Computed values

crystal; space group; case; theory; remark; surface energy [J/m²]
BaIrP; Cmce; (001) surface, 11.5 Å film; DFT (PBEsol); -; 1.51
UCrO₄ (001) surface; P2₁/c; 5.3 Å film; DFT (r2SCAN); doubtful: it includes the strain energy of another functional's geometry; 1.20
PtNiCu₃ (010) surface; Imm2; 5.3 Å film; r2SCAN+rVV10; -; 2.25
BeAs₂ (001) surface; P2₁/c; 11.0 Å film; PBEsol+D3(BJ); doubtful: it includes the strain energy of another functional's geometry; 1.35